orthorhombic CaMgPd<sub>2</sub>In<sub>4</sub> [Amm2, No. 38] was studied in r2SCAN meta-GGA, where its stiffness coefficient c<sub>44</sub> equals 23.3 GPa, its stiffness coefficient c<sub>55</sub> equals 32.1 GPa and its stiffness coefficient c<sub>66</sub> equals 47.5 GPa.